Calculations on the Ti-F pair (Ti on Cu's site and F on Cu's site) in copper in Fm-3m (108-site cell, d_pair = 1.90 Å, site-to-site distance 2.53 Å, 4 host neighbors in common) with DFT-r2SCAN yield a nearest F–Cu separation of 2.37 angstrom and a displacement of F from the ideal lattice site of 0.55 angstrom.
Calculations on the etch step (*Ge)(*GeH)2GeCl + H2O(g) → (*Ge)(*GeH)GeCl(OH) + *GeH2 (H2O breaking the Ge-Ge chain bond) on H-terminated Ge(110) (one H per surface Ge atom) (computational cell spanning 1.36 nm² in the surface plane) with HSE06-D3(BJ)//r²SCAN+rVV10 with a ωB97M-V cluster correction (remark: not checked against measurements) yield an E_ads = E(surface + reactant) − E(surface) − E(reactant) of -0.22 eV and a reaction energy from separated reactants to product of 1.18 eV.
Calculations on the reaction O-H* + GaI3 → O-GaI2* + HI (first ligand exchange) on β-Ga2O3(010), hydroxylated, terminal OH 5.8 nm⁻², bridging OH 5.8 nm⁻² (cell cross-section 1.37 nm² parallel to the surface) with rev-vdW-DF2//r²SCAN+rVV10 (remark: r2SCAN+rVV10 missed its lab check on barriers; a lower path may exist) yield a ΔE‡ (from the adsorbed state) of 1.51 eV, an energy of the transition state above the separated reactants of 0.17 eV, a reverse barrier from the adsorbed products of 0.87 eV and an Ea,overall incl. desorption (largest energy increase from any state to a later one) of 1.51 eV.
With DFT-r2SCAN, we obtain for Bi on Si's site next to C on Si's site in diamond cubic Si in Fd-3m (in its lowest form at each charge) a ΔV_rel (q = -1, EF = EV) of -6.4 Å3, a relaxation volume in charge state -1 with the Fermi level at the conduction band minimum of -3.6 Å3, a strain derivative of the defect formation energy, dE_f/dε, for biaxial tension in the (001) plane, q = -1, EF at the VBM of 49 meV/%, a strain derivative of the defect formation energy for uniaxial stress along [110] (tensile strain positive), charge state -1, EF at the VBM, minimum over defect orientations of -38 meV/% and a maximum strain derivative of the defect formation energy over orientations, uniaxial tension along [110], charge state -1, Fermi level at the VBM of 85 meV/%.
With BEEF-vdW on rev-vdW-DF2 geometries, we obtain for an ordered monolayer of the phosphonic acid C12H11O3P (R-PO(OH)2 → RPO3H* + H*, R = biphenyl-4-yl, H* on a surface anion) on bare wurtzite ZnO(10-10) (3.98 molecules per nm², 2 per cell) (remark: not checked against measurements; protons moved, so the layer isn't quite the equation's product) an energy change per molecule on reaction of the gas with the uncoated surface (negative if energy is released) of -3.09 eV.
With DFT-r2SCAN, we obtain for an extra Ir atom in amorphous MgAl2O4 (charge 0, mean over cells' lowest sites) (remark: a learned potential made the glass) a Bader charge on the Ir atom of -0.36 e and a total spin moment M_tot of 1 μB.
With HSE06 on r²SCAN geometries, we obtain for molybdenum interstitial in amorphous MgAl2O4 (charge state 0, ground-state site in each structural model, averaged over models) (remark: not checked against measurements; a learned potential made the glass) an E_sol (ref. free Mo atom) of -0.05 eV.
With DFT-r2SCAN, we obtain for an extra Rh atom in amorphous Na2Si2O5 (charge -1, mean over cells' lowest sites) (remark: a learned potential made the glass) a Bader charge on the Rh atom of -0.49 e and a total spin moment M_tot of 0.0 μB.